Calculated properties

VWCr2 (P4/mmm), molybdenum at the tungsten position, sublattice concentration 1/8 | PBEsol | substitution energy: 0.0 eV
L12 TiCo3 (Pm-3m), Sb substituting for Co, 1 in 24 | PET-OMat-S (machine-learned potential) | substitution energy: 0.1 eV
Ni5GeS2 (I4/mmm), bromine at the sulfur position, sublattice concentration 1/8 | r2SCAN+rVV10 (remark: doubtful: the cells may be in different spin or electronic states, so their differences needn't come from the stated change) | substitution energy: 0.6 eV
Mo2PtAl9 (R3), gallium at the aluminum position (site 3 of 5), sublattice concentration 1/36 | SOGGA | substitution energy: 0.2 eV
B2 W0.5Mo0.5, vanadium at the tungsten position, sublattice concentration 1/16 | r2SCAN | substitution energy: -0.6 eV
chalcopyrite copper gallium telluride, arsenic at the gallium position, sublattice concentration 1/8 | r2SCAN | substitution energy: 1.9 eV
AlB2-type vanadium diboride (P6/mmm), aluminum at the vanadium position, sublattice concentration 1/8 | PBEsol | substitution energy: 2.6 eV
Sc8Ru2Al (Cm), yttrium at the scandium position (5-fold site), sublattice concentration 1/24 | r2SCAN | substitution energy: 0.2 eV